r2SCAN+rVV10 gives Ge/Ag(111) (single adatom) (remark: this method missed its lab check on barriers) an activation energy for adatom hopping along the easiest direction of 0.078 eV and an activation barrier for atomic exchange between the adatom and the surface layer of 0.756 eV.
r2SCAN+rVV10 predicts that a single Ru adatom on Cu(100) with 0.25 ML W substituted into the top layer (remark: not checked against measurements; a lower site may have been missed; the adatom is metastable, as it's lower once it enters or rearranges the surface; it may sink or react before it hops; the adatom is partly embedded, or the surface buckles under it; the added element's arrangement is assumed) has an activation energy for adatom hopping along the easiest direction of 0.642 eV and an activation barrier for atomic exchange between the adatom and the surface layer of 0.675 eV.